Within DD-PBE0 on HSE06 geometries, the W_{Hf}–Ba_{Hf} center in monoclinic hafnia (P2_1/c, monoclinic) (charge +1, spin 1/2, about C1 symmetry, nucleus: Ba with 8 O at 2.41 to 3.27 Å, part of the defect, 4.43 Å from the atom with the most spin) (remark: a lower, rearranged state exists) is found to have a CQ(¹³⁷Ba) of -115 MHz and a net unpaired spin inside the atomic Voronoi polyhedron of 0.022 electrons.